First-principles data

Q: What does PBEsol Born charges give for the cell's unreacted Si-H bonds (4, held in place) around the step Si-H* + SiMe3(NMe2) → Si-SiMe3* + HNMe2 on Si(111), with one H on each top Si atom (1.2 nm² cell) (remark: not checked against measurements; the product may have lower forms; rough, from few k-points)?
A: The total IR int. of their str. modes (after step, out-of-plane E-field) is 40 km/mol.